DFT results

Crystal & Space group & Case & Theory & Remark & Result \\
\hline
Th₁₃N₁₄ & P1̄, triclinic & - & r²SCAN & - & energy of formation -1.73 eV/atom \\
Cs₂LiScCl₆ & Fm3̄m, cubic & - & DD-RSH-CAM with spin-orbit coupling & - & theoretical excess of the least direct gap over the band gap by DD-RSH-CAM 0.00 eV \\
In15Se14 & R-3 & - & r2SCAN+rVV10 & - & density 5.26 g/cm³; energy above competing phases 56 meV/atom; cohesive energy 3.25 eV/atom; states at Fermi level 0.21 per eV per atom \\
Pt₂Ga₃Al & Pn3̄m, cubic & - & r²SCAN & - & net moment 0.00 μB/atom \\
Li₈GeO₆(0001) surface & P6₃cm, hexagonal & - & r²SCAN & may be polar & surface energy 0.71 J/m2 \\
D022 NbGa₃(101) surface & - & - & r²SCAN & - & work function 4.44 eV \\
RbBa₂Pt₈ & Cm, monoclinic & - & r²SCAN & - & net moment 0.00 μB/atom \\
Fe3As2 & C2/m & - & r²SCAN & - & largest atomic moment 2.92 μB; magnetisation 0.80 T; size of the spin polarisation at Fermi level 11 %; lead of parallel spins over the best other order -40 meV per magnetic atom \\
NbW₂Mo₂As₄(110) surface & P4/m, tetragonal & slab: large & RPBE & - & adsorption energy of H by RPBE -0.24 eV; adsorption energy of S by RPBE -1.08 eV; adsorption energy of H less that of S by RPBE 0.84 eV \\
AgScSnSe4 & Imma & neutral Ag vacancy, Ag-rich & r²SCAN & - & defect formation energy 0.99 eV \\
Na₂NbSbO₆ & R3̄, rhombohedral & - & r²SCAN & - & net moment 0.00 μB/atom \\
Be₇AlAsTe₇ & Pmm2, orthorhombic & - & HSE & - & theoretical band gap 2.41 eV \\
MoReSi4 & P4/mmm & (211) surface & r²SCAN & - & surface energy 1.52 J/m2 \\
Tl2CS3 & C2/c & (311) surface & r2SCAN+rVV10 & perhaps lowered by a distortion & surface energy 0.30 J/m2 \\
Pd₆B & Fddd, orthorhombic & - & r²SCAN & - & density 11.00 g/cm³; energy above competing phases -4 meV/atom; cohesive energy 4.60 eV/atom; states at Fermi level 0.53 per eV per atom \\
MgCdSiS4 & I-4 & (301) surface & r2SCAN+rVV10 & - & surface energy 0.56 J/m2 \\
OsBeSi & Fdd2 & (111) surface & r²SCAN & may be polar & surface energy 2.72 J/m2 \\
zinc silicate (Zn₂SiO₄) & R3̄, rhombohedral & - & r2SCAN (on a learned potential's structures, which DFT didn't relax again where its forces were small, with any size correction from that potential's own relaxations) & - & migration barrier for O by vacancies along the easiest path 2.31 eV \\
Ni₂Pd₄Cu₃In₃(001) surface & P1̄, triclinic & sites: 2 & RPA, on RPBE's structures & - & adsorption energy of CO in the RPA -1.34 eV \\
Be₂SnSiP₄ & Pmn2₁, orthorhombic & - & r2SCAN+rVV10 & - & energy of formation -0.36 eV/atom \\
Cs3Li2MgPSeS & Pmn21 & - & rev-vdW-DF2 & - & density 3.87 g/cm³; energy above competing phases 33 meV/atom \\
TaPd₃(101̄0) surface & P6₃/mmc, hexagonal & - & LDA & - & surface energy 2.17 J/m2 \\
Mg₄V₂O₉(101̄4) surface & P3̄c1, trigonal & - & r²SCAN & - & surface energy 0.94 J/m2 \\
CaSn₂Te₄ & R3̄m, rhombohedral & - & r2SCAN+rVV10 & - & volume 32.0 Å³/atom \\
NaW₄Si₉P₁₅ & P3̄m1, trigonal & - & r2SCAN+rVV10 & - & mean surface energy of the equilibrium shape 0.56 J/m²; share of the equilibrium shape on its main form of face 73 %; flatness of the equilibrium shape 5.26; elongation of the equilibrium shape 1; sphericity of the equilibrium shape 0.60; formation energy of a 5 nm particle -0.150 eV per atom \\
Sm2BiSbO7 & C2221 & - & r²SCAN & - & volume 14.4 Å³/atom \\
Mn₃AlC & Pm3̄m, cubic & compare: mixture & RPBE & - & volume in RPBE 11.41 Å³ per atom; formation energy in RPBE -0.161 eV per atom; largest moment on an atom in RPBE 1.61 μB \\
Sc₅InN₅ & P4/mmm, tetragonal & - & GGA-PBEsol & - & mean surface energy of the equilibrium shape 0.58 J/m²; share of the equilibrium shape on its main form of face 69 %; flatness of the equilibrium shape 4.61; elongation of the equilibrium shape 1; sphericity of the equilibrium shape 0.62; formation energy of a 5 nm particle -1.686 eV per atom \\
La₂WO₆ & Ccce, orthorhombic & - & r²SCAN & - & electronic permittivity by r2SCAN 4.07 \\
Y₈HfN₈F₂ & R3̄m, rhombohedral & - & r2SCAN+rVV10 & - & net moment 0.00 μB/atom \\
LaYTiO₅ & P2₁/m, monoclinic & interstitial He & r²SCAN & - & binding energy of one added He atom -0.55 eV; volume that one added He atom takes up 4.7 Å³; change of the cell's net moment with one He atom added 0.00 μB \\
GaAlTe₂ & Cm, monoclinic & - & r2SCAN+rVV10 & - & density 4.71 g/cm³; energy above competing phases -3 meV/atom; cohesive energy 3.39 eV/atom \\